Calculations on the point defect V_Sr (q = 0) (8-fold site) in Sr2ZnIn2 [No. 12] (30-atom cell) with PBEsol yield an electronic density of states near the Fermi level (within about 0.4 eV) of 0.661 states/eV per atom.